Computed values

compound, symmetry, case, functional, remark, result, lab value
15R-ZnS, -, -, WC, -, harmonic mean of the directional hole effective masses 0.409 mₑ, ZnS (phase not stated): hole mass 0.59 m_e
tetragonal Mn1 Na2 Se4 Si1, P-4, -, PBEsol, doubtful: it relaxed to a cell whose proportions differ from the given one's by over 8%, harmonic mean of the directional hole effective masses 4.624 mₑ; highest spin magnetic moment among all atomic sites 4.034 μB, -
tetragonal Cu6 Nb1 Te8 V1, P-4m2, -, r²SCAN, -, harmonic mean of the directional hole effective masses 0.428 mₑ, -
NaLaTi2O6, R3, -, optB88-vdW, -, harmonic mean of the directional hole effective masses 2.514 mₑ, -
A-type La2O3, -, -1% uniaxial deformation along [11-20], WC, -, harmonic mean of the directional hole effective masses 1.437 mₑ, -
rhombohedral La1 O2 Rb1, R-3m, -, PBEsol, -, harmonic mean of the directional hole effective masses 1.248 mₑ, -
HfCl4, P2/c, -1% biaxial strain in the (001) plane, SCAN, doubtful, harmonic mean of the directional hole effective masses 1.685 mₑ, -
trigonal Al3 As4 In3 P2, P3m1, -1.5% biaxial strain parallel to (0001), r²SCAN, -, harmonic mean of the directional hole effective masses 0.220 mₑ; energy difference ΔE with respect to the unstrained lattice 5.355 meV atom⁻¹; average of the two in-plane principal stresses (tension taken as positive) -2.346 GPa, -